Relaxed structures from a DFT study of the aqueous cleavage of the Ga-O bond of GaCl2(H2O)-OGa(OH)2(H2O) (a cluster model of Ga2O3) by HF with H3O⁺; 3 further explicit waters, its parts already together

They can include metastable forms and fragments. Learned potentials proposed many of the starting structures.

The reactants' complex (2 Cl, 1 F, 2 Ga, 16 H and 9 O atoms, charge +1, singlet), relaxed in B3LYP-D4 in a continuum of water:
30
pbc="F F F"
O -2.075 -0.078 1.548
Ga -0.605 0.745 0.823
O -1.75 2.388 0.229
O 0.581 1.947 1.765
O -0.11 0.581 -1.008
Ga -0.931 -0.597 -2.245
O -0.641 -2.306 -1.441
Cl -3.07 -0.191 -2.381
Cl 0.133 -0.536 -4.153
F 1.575 -2.24 -0.327
O 3.006 1.462 1.204
O -2.236 -2.585 0.563
O 0.592 -0.751 1.437
O 2.472 0.08 -1.084
H -2.894 0.422 1.417
H -1.304 3.002 -0.379
H 1.59 1.794 1.564
H 0.191 -1.304 2.126
H -1.296 -2.473 -0.67
H 0.301 -2.347 -1.019
H 0.891 0.503 -1.098
H -2.138 2.936 0.934
H 3.533 2.258 1.03
H 2.942 0.985 0.339
H -3.149 -2.775 0.297
H -2.253 -1.667 0.95
H 0.394 2.894 1.65
H 0.992 -1.382 0.742
H 2.959 0.118 -1.922
H 2.3 -0.881 -0.89

The products' complex (2 Cl, 1 F, 2 Ga, 16 H and 9 O atoms, charge +1, singlet), relaxed in B3LYP-D4 in a continuum of water:
30
pbc="F F F"
O 0.634 -1.702 0.018
Ga 0.833 -0.801 1.704
O 0.681 -2.124 2.934
O -0.681 0.385 1.779
O 2.243 0.375 1.623
Ga 2.546 1.074 -2.004
O 1.938 1.878 -0.39
Cl 4.61 0.424 -1.748
Cl 2.13 2.404 -3.68
F 1.478 -0.422 -2.174
O -1.813 -1.935 -0.652
O -2.946 -0.966 1.731
O -0.679 1.985 -0.303
O -1.234 0.239 -2.275
H 1.036 -1.236 -0.755
H 0.777 -1.796 3.841
H -1.564 -0.093 1.817
H -0.733 1.041 1.015
H 0.94 2.032 -0.386
H 2.124 1.293 0.447
H 3.109 -0.062 1.651
H -2.32 -1.632 0.133
H -1.821 -1.177 -1.28
H -1.173 2.819 -0.305
H -3.055 -1.612 2.449
H -3.769 -0.45 1.719
H -0.997 1.448 -1.079
H -0.357 -1.862 -0.237
H -1.627 0.484 -3.127
H -0.308 -0.011 -2.468

An intermediate (2 Cl, 1 F, 2 Ga, 16 H and 9 O atoms, charge +1, singlet), relaxed in B3LYP-D4 in a continuum of water:
30
pbc="F F F"
O 1.645 -1.089 -1.434
Ga 0.86 0.429 -0.523
O 1.234 2.178 -0.921
O 2.404 0.241 0.857
O -0.325 -0.02 0.889
Ga -0.444 -1.575 1.927
O -0.586 0.382 -1.934
Cl -1.433 -1.175 3.832
Cl -1.318 -3.211 0.754
F 1.339 -1.939 2.223
O -2.88 -0.558 -1.11
O 2.499 -3.038 -0.022
O -2.444 1.483 0.72
O -1.12 3.506 -0.454
H 1.103 -1.457 -2.152
H 1.956 2.534 -0.38
H 2.279 -0.522 1.463
H 3.295 0.147 0.477
H -2.046 2.291 0.29
H -0.792 1.256 -2.303
H 3.467 -3.076 0.031
H -2.728 -1.402 -0.654
H -2.974 0.106 -0.391
H -2.856 1.78 1.546
H 2.194 -2.809 0.88
H 2.017 -1.872 -0.877
H -1.471 3.802 -1.308
H -1.47 -0.028 -1.649
H -1.163 0.548 0.887
H -0.244 3.089 -0.661

An intermediate (2 Cl, 1 F, 2 Ga, 16 H and 9 O atoms, charge +1, singlet), relaxed in B3LYP-D4 in a continuum of water:
30
pbc="F F F"
O 1.218 -0.665 -1.129
Ga 0.743 1.013 -0.137
O 2.083 2.078 -0.877
O 1.952 0.48 1.461
O -0.716 0.142 0.893
Ga -0.906 -1.513 1.728
O -0.69 1.448 -1.569
Cl -2.231 -1.373 3.468
Cl -1.449 -3.112 0.329
F 0.813 -1.817 2.337
O 0.11 2.728 0.871
O 2.409 -2.596 0.222
O -0.991 -1.061 -2.63
O -2.877 1.569 0.089
H 0.48 -1.029 -1.677
H 2.527 1.608 -1.596
H 1.712 -0.369 1.896
H 2.891 0.417 1.22
H -0.962 -1.313 -3.566
H -1.542 1.685 -1.131
H 1.919 -2.555 1.067
H 0.766 3.445 0.849
H -0.122 2.599 1.806
H -1.685 -1.609 -2.23
H 2.238 -3.484 -0.129
H 1.649 -1.42 -0.626
H -3.695 1.115 -0.167
H -0.905 0.642 -2.102
H -1.579 0.597 0.73
H -3.158 2.347 0.598

An intermediate (2 Cl, 1 F, 2 Ga, 16 H and 9 O atoms, charge +1, singlet), relaxed in B3LYP-D4 in a continuum of water:
30
pbc="F F F"
O -1.1 -2.303 -1.951
Ga 0.149 -0.432 0.976
O -0.03 1.411 1.786
O -1.846 -0.462 0.829
O 0.39 0.381 -0.769
Ga -0.935 1.625 -1.781
O -0.105 -1.225 2.839
Cl 0.518 1.702 -3.496
Cl -2.539 3.077 -2.654
F -0.646 2.756 -0.304
O -2.149 0.176 -1.623
O 2.14 -0.467 1.313
O 2.923 1.455 -0.282
O 0.221 -2.307 0.278
H -0.534 -2.338 -2.737
H -0.252 2.052 1.046
H -2.26 -1.303 1.084
H -2.125 -0.254 -0.133
H 0.511 -1.937 3.086
H -0.099 -0.589 3.576
H 0.677 -0.299 -1.399
H 2.019 1.349 -0.652
H -3.022 0.394 -1.982
H 2.939 2.344 0.107
H 2.595 0.283 0.816
H 2.412 -0.411 2.244
H 0.782 1.741 2.205
H -1.497 -1.392 -1.947
H 1.121 -2.648 0.148
H -0.26 -2.377 -0.622

The products' complex (2 Cl, 1 F, 2 Ga, 16 H and 9 O atoms, charge +1, singlet), relaxed in B3LYP-D4 in a continuum of water:
30
pbc="F F F"
O 0.227 -2.393 -2.031
Ga 0.491 -0.337 0.966
O 0.604 1.695 1.067
O -1.364 -0.323 0.173
O 1.255 -0.162 -0.889
Ga -0.846 2.602 -2.364
O -0.066 -0.553 2.746
Cl -0.914 1.474 -4.254
Cl -1.413 4.714 -2.594
F -2.042 1.806 -1.216
O 0.758 2.356 -1.465
O 2.488 -0.436 1.522
O -2.719 -0.631 2.448
O 0.426 -2.364 0.665
H 0.898 -0.842 -1.511
H -0.15 2.089 1.537
H -1.61 0.487 -0.342
H -2.042 -0.437 0.897
H -0.673 -2.389 -2.396
H 0.235 0.175 3.309
H 1.12 0.746 -1.287
H -3.066 -1.521 2.611
H 1.489 2.911 -1.779
H -1.771 -0.65 2.759
H 2.656 -0.956 2.327
H 3.097 -0.774 0.843
H 0.642 2.127 0.16
H 0.745 -2.965 -2.619
H 0.349 -2.6 -0.296
H 1.193 -2.849 1.013

The reactants' complex (2 Cl, 1 F, 2 Ga, 16 H and 9 O atoms, charge +1, singlet), relaxed in B3LYP-D4 in a continuum of water:
30
pbc="F F F"
O -0.984 -1.723 -0.555
Ga -0.063 -0.203 0.364
O -1.92 -1.151 -2.896
O 1.325 -1.487 1.087
O 1.042 0.084 -1.232
Ga 0.886 1.254 -2.717
O -0.966 1.385 -2.765
Cl 1.87 3.17 -2.256
Cl 1.743 0.277 -4.492
F 0.581 -1.643 3.471
O 1.627 0.739 3.722
O -1.507 1.041 -0.261
O -1.115 -0.466 2.064
O 0.845 1.307 1.319
H -1.698 -2.143 -0.048
H -1.469 -1.636 -3.604
H 1.328 -2.345 0.631
H -1.971 -0.915 1.973
H -1.314 2.121 -3.29
H -1.355 -1.527 -1.486
H 1.928 -0.298 -1.126
H -1.631 -0.209 -2.997
H 1.253 -0.18 3.783
H 1.171 1.256 4.404
H -1.429 1.276 -1.243
H -1.523 1.88 0.229
H 1.145 -1.673 2.074
H -0.562 -0.982 2.749
H 1.605 1.659 0.826
H 1.162 1.13 2.272
